First-principles data

Ba$_{2}$Pd$_{4}$AuSb$_{3}$ (P-4m2) was studied in r2SCAN, where its V/N equals 24.0 Å³/atom.